Simulation summary

According to GGA-PBEsol, FeCoSn3Si in C2, no. 5 has a mass per unit volume of 8.423 g cm⁻³, an average distance from each atom to its closest neighbor of 2.606 angstrom, a lattice constant a of 5.266 angstrom, a b-axis lattice constant of 8.743 angstrom, a length of lattice vector c of 5.002 angstrom and an angle between the a and c axes of the conventional cell of 121.3 °. According to MACE-MPA-0 (machine-learned potential), BaAuZn2Ga in I4mm, no. 107 (remark: without LO-TO splitting) has a highest optical phonon frequency at Γ of 142 cm-1.